Cu2V3 [#139], palladium dopant on a copper site, substituted fraction x = 1/10 by r2SCAN => substitution energy E_sub -0.7 eV
In5Ag4 [#12], zinc dopant on an indium site (10-fold site), substituted fraction x = 1/15 by PBEsol => substitution energy E_sub 0.1 eV
Mg2Mo3O8 [P63mc], Bi substituting for Mo, 1 in 6 by SOGGA11 (remark: doubtful: it includes the strain energy of another functional's geometry) => substitution energy E_sub 5.2 eV
AgScFr2Cl6 [#139], sulfur dopant on a chlorine site, substituted fraction x = 1/18 by HSE06 (remark: doubtful: it includes the strain energy of another functional's geometry) => substitution energy E_sub 3.0 eV
IrMgP [#62], aluminum dopant on a magnesium site, substituted fraction x = 1/8 by PET-OMAD-S (machine-learned potential) (remark: doubtful: it relaxed to a cell whose proportions differ from the given one's by over 8%) => substitution energy E_sub 0.6 eV
Al2Fe5Si [#69], gallium dopant on a silicon site, substituted fraction x = 1/4 by SevenNet-l3i5 (machine-learned potential) => substitution energy E_sub 1.1 eV
RbH3O2 [#36], sodium dopant on a rubidium site, substituted fraction x = 1/6 by PET-MAD-S 1.6 (machine-learned potential) (remark: doubtful: it relaxed to a cell whose proportions differ from the given one's by over 8%) => substitution energy E_sub 0.4 eV
InAu2Pd [#119], zinc dopant on an indium site, substituted fraction x = 1/8 by r2SCAN => substitution energy E_sub 0.2 eV
WPd3Cu2 [P4/mmm], Cr substituting for W, 1 in 4 by PET-OMat-S (machine-learned potential) => substitution energy E_sub 0.1 eV
Cu2Ti [#191], zirconium dopant on a titanium site, substituted fraction x = 1/9 by vdW-DF3-opt1 => substitution energy E_sub 0.0 eV
Ga2MgCa5 [#69], cadmium dopant on a calcium site (14-fold site), substituted fraction x = 1/20 by HSE06 => substitution energy E_sub 0.0 eV
ordered Zr0.25Ti0.75V2 [#156], magnesium dopant on a titanium site (next to 1 Ti, 12 V and 3 Zr), substituted fraction x = 1/9 by PBEsol => substitution energy E_sub 0.8 eV